Crystal	Case	Method	Remark	Result
Q³ α-cristobalite SiO₂(101) surface (4.9 SiOH nm⁻²)	band of the Si-O stretch of OH bonded to Si (2 modes per cell) at the reacting site after the step O-HfI3* + NH3 → O-HfI2(NH2)* + HI (earlier: HfI4 binds at O-H and loses I as HI), slab model with a cell area of 1.6 nm²	PBEsol	not checked against measurements; another conformer than in r2SCAN+rVV10; the product may have lower forms; rough, from few k-points	in-plane IR intensity per cell (x + y) 230 km/mol
(2×1) reconstruction of clean Si(001)	band of the symmetric stretch of H bonded to Ge and Si (one mode per cell) at the reacting site after the step Ge2H6(g) → Ge2H5* + H* (at the two atoms of one dimer (bare Si and bare Ge)), slab model with a cell area of 2.4 nm²	PBEsol	not checked against measurements; the product may have lower forms	out-of-plane IR intensity per cell 3.1 km/mol
β-Si3N4(0001) with 6.0 NH2 and 6.0 NH per nm²	band of the antisymmetric Si-N stretch of N bonded to Hf and three Si (mixed with the Si-N stretch of NH bonded to Hf and Si; the lower in wavenumber of 2 such; one mode per cell) at the reacting site after the step N-Hf(NH2)(NMe2)2* + NH3 → N-Hf(NH2)2(NMe2)* + HNMe2 (earlier: Hf(NMe2)4 binds at N-H and loses NMe2 as HNMe2, then NH3 replaces the grafted group's NMe2 with NH2, releasing HNMe2), 1.5 nm² cell	PBEsol	not checked against measurements; another conformer than in r2SCAN+rVV10; the product may have lower forms	out-of-plane IR intensity per cell 47 km/mol